wurtzite AlN [P63mc], interstitial N next to interstitial N, charge -1, spin 1/2, about C1 symmetry, nucleus: Al with 4 N at 1.80 to 1.86 Å, 2.58 Å from the atom with the most spin
functional: PBEsol on HSE06 geometries
quadrupole coupling eQVzz/h of ²⁷Al: 5.44 MHz
net spin on the atom (in its Voronoi cell): 0.015 electrons

theta-aluminum oxide, Hf_Al, charge 0, spin 1/2, on the Al site with 6 O at a mean 1.93 Å, about Cs symmetry, nucleus: Al with 4 O at 1.76 to 1.79 Å, 3.0 Å from the atom with the most spin, mean of 2 alike
functional: PBEsol on HSE06 geometries
remark: the sign means little, as η is near 1
quadrupole coupling eQVzz/h of ²⁷Al: -4.86 MHz